Computed values

SnGeS2 in P1 | HSE (remark: doubtful: it includes the strain energy of another functional's geometry) | energy relative to the Pmn21 order: -4.678 meV/atom
rock salt indium nitride, in the unit cell of ZrN | BLYP (remark: doubtful: the gap is so narrow that the bands may be crossed or inverted) | computed band gap: 0.1 eV; vs measured: unstrained InN (P63mc): band gap = 0.7 eV (approximate)
ScInN2 in P4/mmm, tetragonal, uniaxial strain ∥ [110]: -3% | GGA-PBEsol | energy relative to the unstrained cell: 10.27 meV/atom | uniaxial stress, positive in tension: -9.555 GPa
tantalum pentoxide (Ta2O5) in Cmmm, orthorhombic, under uniaxial strain of +2% in the [010] direction, other dimensions fixed | GGA-PBE | mean distance to the nearest neighbour: 1.961 Å | shortest distance from O to its first shell of neighbours: 1.936 Å | longest distance from O to its first shell of neighbours: 2.278 Å
Mg2ZnO3 in Immm, orthorhombic, (010)-plane biaxial strain: -2% | GGA-PBE | lattice constant a: 2.968 Å | lattice constant b: 4.353 Å | lattice constant c: 8.891 Å | density: 4.683 g/cm³ | mean distance to the nearest neighbour: 2.087 Å | shortest distance from O to its first shell of neighbours: 2.077 Å
CoNiAs2 in P-3m1, trigonal, uniaxial strain ∥ [11-20]: -2.4% | GGA-PBE | lattice constant a: 3.619 Å | lattice constant c: 5.042 Å | density: 7.912 g/cm³ | mean distance to the nearest neighbour: 2.409 Å | shortest distance from Ni to its first shell of neighbours: 2.446 Å | longest distance from Ni to its first shell of neighbours: 2.521 Å
HfZrN in Pm, monoclinic, +1.5% equibiaxial strain in (001), other strain components zero | GGA-PBEsol | density of states within about 0.4 eV of the Fermi level: 0.490 states/eV per atom | energy relative to the unstrained cell: 9.420 meV/atom | mean in-plane stress, positive in tension: 6.587 GPa
CsHgSbSe3 in Cmc21, orthorhombic | PBE0@PBE | computed band gap: 2.2 eV; vs measured: CsHgSbSe3 (orthorhombic): band gap = 1.65 eV
In5AlP6 in P-4m2, tetragonal, P = 1.5 GPa | GGA-PBEsol | hole mass (harmonic mean over directions): 0.179 m_e
Mn3ZnC in Pm-3m, no spin | rSCAN | density of states within about 0.4 eV of the Fermi level: 1.415 states/eV per atom
ZnTaSb2 in R3m, rhombohedral | GGA-PBE | density of states within about 0.2 eV of the Fermi level: 0.813 states/eV per atom | mean Fermi velocity: 2.109 10⁵ m/s
TiZrMoSi6 in P2, monoclinic | r²SCAN | volume: 15 Å³/atom